First-principles data

Ir2Ni6TaSi3 in Pm was studied in DFT-r2SCAN, where its formation energy per atom equals -0.45 eV atom⁻¹. Zn3PbO4 in R3m, No. 160 was studied in DFT (LDA) (remark: doubtful: it includes the strain energy of another functional's geometry), where its formation energy per atom equals -1.54 eV atom⁻¹.